Calculated properties

| compound | symmetry | experimental value | method | bulk modulus [GPa] |
|---|---|---|---|---|
| BaSi | Cmcm | - | r2SCAN meta-GGA | 35 |
| alpha-CsSb | P212121 | - | r2SCAN meta-GGA | 12 |
| Al(IO3)3 | P63 | - | r2SCAN meta-GGA | 40 |
| tetragonal Pd4AuBi | P4/mmm | - | r2SCAN meta-GGA | 151 |
| hexagonal V2GaN | P63/mmc | - | DFT (PBEsol) | 190 |
| trigonal Sr2Bi2Te5 | P-3m1 | - | r2SCAN+rVV10 | 32 |
| tetragonal V8Ga | I4/mmm | - | r2SCAN meta-GGA | 153 |
| B2 NiAl | - | bulk modulus 166 GPa | r2SCAN meta-GGA | 178 |
| BiAs | R3m | - | r2SCAN+rVV10 | 46 |
| tetragonal CuZn2GaTe4 | I-42m | - | r2SCAN meta-GGA | 52 |
| triclinic MgZnNiMnTi4O12 | P1 | - | r2SCAN+U | 186 |
| cubic V3Al2C | P4132 | - | r2SCAN meta-GGA | 200 |
| tetragonal Cd2SnSiP4 | I-4 | - | r2SCAN meta-GGA | 73 |
| tetragonal LiAlGeS4 | I-4 | - | r2SCAN meta-GGA | 34 |
| Li2Nd3In4 | C2/m | - | r2SCAN meta-GGA | 50 |
| hexagonal LiMnO4·3H2O | P63mc | - | r2SCAN meta-GGA | 24 |
| K7O2Cl3 | I4/mmm | - | r2SCAN+rVV10 | 22 |
| Ruddlesden–Popper K2SrTa2O7 | - | - | r2SCAN meta-GGA | 111 |
| tetragonal Cu4O3 | I41/amd | - | DFT (PBEsol) | 138 |
| monoclinic Y2PtSi2 | C2/m | - | r2SCAN meta-GGA | 111 |
| monoclinic Li3CaGa2 | C2/m | - | r2SCAN meta-GGA | 32 |
| InF3 | R-3c | - | r2SCAN meta-GGA | 20 |
| orthorhombic NbMn2NiAs2 | Pmc21 | - | r2SCAN meta-GGA | 129 |
| orthorhombic Ti3Nb13 | Amm2 | - | r2SCAN meta-GGA | 159 |